Computed values

- monoclinic Cr3F7 [C2/m, monoclinic]: r2SCAN+U enthalpy of formation -2.8 eV atom⁻¹
- orthorhombic LaPtCd2 [Cmcm, orthorhombic]: r2SCAN enthalpy of formation -0.8 eV atom⁻¹
- tetragonal Li4MnO3 [I-4m2, tetragonal]: r2SCAN enthalpy of formation -1.9 eV atom⁻¹
- trigonal copper indium diselenide [P3m1, trigonal]: r2SCAN enthalpy of formation -0.4 eV atom⁻¹ [lab value: CuInSe2 (I-42d): formation enthalpy = -200 kJ/mol]